DFT results

Formula, Case, Method, Remark, ν̃_harm [cm-1]
"hydroxylated α-cristobalite SiO₂(101) (single silanols, 4.9 OH/nm²)", "band of the antisymmetric Hf-Cl stretch of Cl bonded to Hf (one mode per cell) at the reacting site after the step Ge-O-H* + HfCl4 → Ge-O-HfCl3* + HCl (earlier: GeCl4 binds at O-H and loses Cl as HCl, then H2O replaces the grafted group's Cl with OH, releasing HCl (three times)), 1.6 nm² surface cell", rev-vdW-DF2, "such values missed their lab check in r2SCAN+rVV10; the product may have lower forms; less sure, as it couples to atoms that were held", 297